Ca4Pt3Ag (No. 25) by DFT (r2SCAN) => interband ε2 (3 eV) 10, interband ε2 (5 eV) 4.8
NbFeNiAl (No. 216) by DFT (r2SCAN) => interband ε2 (0.5 eV) 2.9, interband ε2 (0.75 eV) 19, interband ε2 (1 eV) 27, interband ε2 (1.25 eV) 40, interband ε2 (1.5 eV) 33, interband ε2 (2 eV) 24
BaPt (No. 194) by DFT (r2SCAN) => interband ε2 (3 eV) 7.1, interband ε2 (5 eV) 8.2
ScZr2C2 (No. 71) by DFT (r2SCAN) => interband ε2 (0.5 eV) 17, interband ε2 (0.75 eV) 22, interband ε2 (1 eV) 19, interband ε2 (1.25 eV) 19, interband ε2 (1.5 eV) 15, interband ε2 (2 eV) 11
Hf3Pd2Al4 (No. 12) by DFT (r2SCAN) => interband ε2 (0.5 eV) 73, interband ε2 (0.75 eV) 49, interband ε2 (1 eV) 30, interband ε2 (1.25 eV) 21, interband ε2 (1.5 eV) 19, interband ε2 (2 eV) 18
MgCo3P2 (No. 12) by DFT (r2SCAN) => interband ε2 (3 eV) 13, interband ε2 (5 eV) 7.0
ErIr3B2 (No. 191) by DFT (r2SCAN) => interband ε2 (0.5 eV) 59, interband ε2 (0.75 eV) 40, interband ε2 (1 eV) 24, interband ε2 (1.25 eV) 21, interband ε2 (1.5 eV) 19, interband ε2 (2 eV) 17
NdPd2Ge (No. 62) by DFT (r2SCAN) => interband ε2 (0.5 eV) 48, interband ε2 (0.75 eV) 35, interband ε2 (1 eV) 31, interband ε2 (1.25 eV) 27, interband ε2 (1.5 eV) 26, interband ε2 (2 eV) 22
HfCuGaGe (No. 129) by DFT (r2SCAN) => interband ε2 (0.5 eV) 59, interband ε2 (0.75 eV) 48, interband ε2 (1 eV) 26, interband ε2 (1.25 eV) 17, interband ε2 (1.5 eV) 18, interband ε2 (2 eV) 13
LaCuAu11 (No. 12) by DFT (r2SCAN) => interband ε2 (0.5 eV) 104, interband ε2 (0.75 eV) 74, interband ε2 (1 eV) 49, interband ε2 (1.25 eV) 31, interband ε2 (1.5 eV) 22, interband ε2 (2 eV) 13
Ru2AgZn9 (No. 123) by DFT (r2SCAN) => interband ε2 (0.5 eV) 39, interband ε2 (0.75 eV) 32, interband ε2 (1 eV) 32, interband ε2 (1.25 eV) 34, interband ε2 (1.5 eV) 29, interband ε2 (2 eV) 24
La2RhSi (No. 38) by DFT (r2SCAN) => interband ε2 (0.5 eV) 48, interband ε2 (0.75 eV) 41, interband ε2 (1 eV) 35, interband ε2 (1.25 eV) 30, interband ε2 (1.5 eV) 24, interband ε2 (2 eV) 21